Simulation summary

Crystal  Functional  Remark  Result
Ru(0001)/LaPO₄(001) stack  r²SCAN+rVV10  -  interlayer distance at the interface 1.93 Å
W(110) on NaF(110) (rock salt structure)  r²SCAN+rVV10  -  interlayer distance at the interface 2.36 Å
PdSe₂/PtSe₂ vdW heterojunction  HSE06 with r²SCAN's spin-orbit shift  -  calculated band gap E_g of PtSe₂ 1.741 eV; calculated band gap E_g of PdSe₂ 2.252 eV
NdSb(100)/CoSi₂(111) stack  r²SCAN+rVV10  -  interfacial work of separation 1.57 J/m^2; shortest interatomic distance across the interface 2.73 Å; contact potential V_c -1.24 eV
crystalline Ti₃VN₄/a-ZrO₂ interface  r2SCAN meta-GGA  a learned potential made the glass; this method failed its lab check  eWF 3.701 eV
PtSb(101̄0)/YOF(0001) stack  r²SCAN+rVV10  -  shortest interatomic distance across the interface 3.06 Å; interface dipole potential 0.01 eV
Sb₂Se₃(100) on an AlInN₂(100) [wurtzite (11-20)] substrate  r²SCAN+rVV10 with HSE06 band edges  -  barrier height for holes going from Sb₂Se₃ to AlInN₂ 1.48 eV; barrier height for electrons going from AlInN₂ to Sb₂Se₃ 0.31 eV
CdSnAs₂(110) on an InP(110) substrate  r²SCAN+rVV10 with HSE06 band edges  not checked against measurements  barrier height for holes going from CdSnAs₂ to InP 0.52 eV; barrier height for electrons going from InP to CdSnAs₂ -0.67 eV
Bi(0001) on Al2O3(0001) (corundum structure)  r²SCAN+rVV10  this method failed a lab check: a work of adhesion's change between two substrates  interfacial work of separation 0.44 J/m^2; W_ad (capped at 2γ_metal) 0.44 J/m^2
InGaP₂(100) [zincblende (110)] on a ZnSnP₂(110) substrate  r²SCAN+rVV10 with dielectric-dependent hybrid r²SCAN band edges  not checked against measurements  barrier height for holes going from InGaP₂ to ZnSnP₂ -0.07 eV; barrier height for electrons going from ZnSnP₂ to InGaP₂ 0.05 eV
MgNb₂O₆(100) with a Sc₂C(0001) overlayer  r²SCAN+rVV10 with HSE06 band edges  this method failed a lab check: a barrier's change between two metals on one substrate  n-type barrier height 0.81 eV; p-type barrier height 4.38 eV
YSb/6H-SiC(0001̄) Schottky junction  r²SCAN with HSE06 band edges  this method failed its lab check  n-type barrier height 1.72 eV; p-type barrier height 1.19 eV
crystalline Nb3MoN4 on amorphous HfO2 with 4.5 O/nm² between them  r2SCAN meta-GGA  a learned potential made the glass  work function of the separated electrode 6.087 eV
Cu₂CdSiTe₄(110) with a Sr(0001) overlayer  r²SCAN+rVV10 with HSE06 band edges  this method failed a lab check: a barrier's change between two metals on one substrate  n-type barrier height 0.49 eV; p-type barrier height 0.65 eV
Ag(100)/FeF₂(001) stack  r²SCAN+rVV10  this method failed a lab check: work of separation  interfacial work of separation 0.87 J/m^2
NaI(100) with an Ir₃Si(001) overlayer  r²SCAN+rVV10 with HSE06 band edges  this method failed a lab check: a barrier's change between two metals on one substrate  n-type barrier height 1.81 eV; p-type barrier height 2.66 eV